Task: estimate the r2SCAN result for P₁₆Pt₁₆Y₁₅Yb (Fmm2, no. 42).
Answer: calculated density 9.31 g/cm^3, energy above the convex hull of competing phases 1 meV/atom, atomisation energy per atom 5.86 eV/atom and density of states at the Fermi energy 0.42 per eV per atom